Simulation summary

Within r2SCAN+D3(BJ), a sheet of ScBiTe3 (R3m) (1 layer) is found to have a cleavage energy of 0.39 J/m^2.
Within rVV10, a sheet of RuCuBr₆ (No. 12) (2 monolayers) is found to have a cleavage energy of 0.39 J/m^2.
Within DFT-LDA, a sheet of LiSnBr3 (Cmc21) (1 layer) is found to have a cleavage energy of 0.17 J/m^2.
Within r2SCAN+D3(BJ), a sheet of RhSeI (No. 11) (2 monolayers) is found to have a cleavage energy of 0.30 J/m^2.
Within r2SCAN+D3(BJ)-ATM, a sheet of SbSeCl (No. 12) (4 monolayers) is found to have a cleavage energy of 0.23 J/m^2.
A sheet of AsP (No. 11) (1L) was studied in rVV10, where its cleavage energy equals 0.34 J/m^2.
A sheet of HfNa₂I₆ (No. 148) (1L) was studied in PET-OMat-S+D3(BJ) (machine-learned potential), where its cleavage energy equals 0.21 J/m^2.
Within HSE06+D3, a sheet of InSiTe3 (P-31m) (2 layers) is found to have a cleavage energy of 0.21 J/m^2.
A sheet of tantalum(IV) telluride (No. 160) (3 monolayers) was studied in rVV10, where its cleavage energy equals 0.51 J/m^2.
A sheet of GeP (P-3m1) (1 layer) was studied in MACE-MPA-0+D3(BJ) (machine-learned potential), where its cleavage energy equals 0.61 J/m^2.
A sheet of scandium tribromide (No. 148) (4 monolayers) was studied in rVV10, where its cleavage energy equals 0.26 J/m^2.
A sheet of SnHf₂Se₆ (No. 162) (1L) was studied in r2SCAN+rVV10+SOC, where its cleavage energy equals 0.28 J/m^2.
A sheet of Hf2Zr3S7Se3 (Cm) (1 layer) was studied in HSE06+D3, where its cleavage energy equals 0.23 J/m^2.
A sheet of MgPSe3 (R-3) (2 layers) was studied in PET-OMat-S+D3(BJ) (machine-learned potential), where its cleavage energy equals 0.33 J/m^2.
Within HSE06+D3, a sheet of PtSSe (R-3m) (2 layers) is found to have a cleavage energy of 0.37 J/m^2.
A sheet of NbSe₂Cl₂ (No. 2) (2 monolayers) was studied in rVV10, where its cleavage energy equals 0.33 J/m^2.